According to r²SCAN, the (011) InAs₃O₉ surface [P2₁/c] has a surface energy per unit area of 0.64 J/m².

According to a learned potential, on a structure that the potential relaxed and DFT didn't, WHfBaKO₆ [F-43m] has a volume of the MLFF-optimized structure without DFT optimization of 13.25 Å3/atom, a MLIP formation energy (MLIP-relaxed structure, no DFT relaxation) of -2.989 eV atom⁻¹ and a ΔE_MLIP vs. competing phases (MLIP-relaxed, not DFT-relaxed) of 45 meV per atom.

At the r²SCAN level, τ1-Al₃Fe₃Si₂ shows a shear modulus μ of 103 GPa and an elastic modulus of 248 GPa.

At the r²SCAN level, the cesium cobalt nickel nitride CsCo₈Ni₁₂N₄ [P4/mmm] shows a bulk modulus K of 62 GPa.

At the HSE06 with spin-orbit coupling where it matters, over all directions level, the strontium neodymium aluminum oxide SrNd₂Al₂O₇ [I4/mmm] (remark: without spin-orbit coupling) shows an electron effective mass of 0.59 m₀.

According to r²SCAN, Cu2Ti6O13 [C2/m] has a magnetic moment per atom of 0.00 μB per atom.

At the r2SCAN+rVV10 level, Ra₂PO₂N₂H [Cmc2₁] shows a volume per atom of 15.6 Å3/atom.

At the r2SCAN+rVV10 level, Na₅LiC₆O₁₂ [P1] shows a shear modulus μ of 20 GPa and an elastic modulus of 52 GPa.

At the HSE level, SrBe4O5 [Pnna] shows a theoretical energy band gap of 6.32 eV.

At the band alignment (HSE06, as a correction to r2SCAN) level, the (001) PbBi₆O₂₀P₄ surface [P-1] (against: InP) (remark: about 0.9 eV less on a face of like energy) shows a HSE06 valence band offset (hole barrier) from InP of 1.70 eV.

According to r²SCAN, Ti3Co2 [P4/mmm] (remark: the magnetic order is undecided) has a magnetic moment per atom of 0.32 μB per atom.

According to HSE, the lutetium sulfide Lu₂S₃ [Fddd] has a theoretical minimum direct band gap of 2.65 eV.

According to HSE, Al₂Cs₃H₃F₆ [P6₃/m] has a theoretical energy band gap of 4.79 eV.

According to r2SCAN+U, the chromium molybdenum oxide Cr₂Mo₃O₁₂ [R-3] has a volume per atom of 16.7 Å3/atom.

According to r2SCAN+rVV10, the cesium thorium arsenide CsTh₂As₃ [P-6m2] has a magnetic moment per atom of 0.00 μB per atom.

At the rev-vdW-DF2, with faces that a learned potential relaxed and DFT didn't level, the neodymium yttrium carbide NdYC [R-3m] shows an E_form of a 5 nm particle from MLFF-relaxed slabs not re-relaxed in DFT of -0.054 eV atom⁻¹.

According to GGA-PBEsol, the (201) epsilon-FeSi surface [P2₁3] (no spin) has a surface energy per unit area of 2.99 J/m².

At the r2SCAN+U level, the actinium copper tungsten oxide AcCu₇W₈O₃₂ [C2] (remark: the magnetic order is undecided) shows a magnetic moment per atom of 0.12 μB per atom.

At the r²SCAN level, the indium gallium oxide InGaO₃ [R3c] shows a ρ of 7.03 g/cm^3, a ΔE vs. competing phases of 45 meV per atom and a cohesive energy (E_coh) of 4.68 eV atom⁻¹.

At the r²SCAN level, the (110) surface of Cs2NaGdHF5 [I4mm] shows a surface energy per unit area of 0.35 J/m².

According to the RPA on parting layers (on PBEsol's orbitals, with r2SCAN+rVV10's spacing and relaxation), LiBiO₄H₂ [C2/m] has an exfoliation energy per unit area at the RPA level of 37.7 meV Å⁻².

At the r²SCAN level, the titanium nickel arsenide TiNi₄As₂ [P4₂/mnm] shows a magnetic moment per atom of 0.11 μB per atom.

At the r²SCAN level, the (111) orthorhombic Ta₂Bi₂SrO₉ surface [Cmc2₁] shows a surface energy per unit area of 0.99 J/m².

At the r²SCAN level, the niobium oxide Nb₂O₃ [R-3] shows an E_form of -2.59 eV atom⁻¹.